When Co12 Fe2 La2 Zn3 (R3m, rhombohedral) is calculated with r2SCAN meta-GGA, the largest atomic moment is 2.94 μB, the magnetisation is 1.10 T, the size of the spin polarisation at Fermi level is 50 % and the lead of parallel spins over the best other order is 96 meV per magnetic atom.